DFT results

## β-SiC, beryllium replacing carbon (Be_C), neutral charge state, spin magnetic moment 2 μ_B
GGA-PBEsol results
remark: from a small supercell, whose images affect the defect strongly
shortest Be–Si interatomic distance: 2.02 Å
Be–Si stretching force constant for the nearest Si atom: 9.9 eV/Å²
separation of beryllium from its 2nd nearest neighbouring silicon atom: 2.03 Å
radial Be–Si force constant k_r (2nd closest neighbouring Si atom): 10.9 eV/Å²
Be–Si distance (3rd to 4th nearest Si atoms): 2.06 Å
Be–Si stretching force constant for the 3rd to 4th nearest Si atoms: 9.3 eV/Å²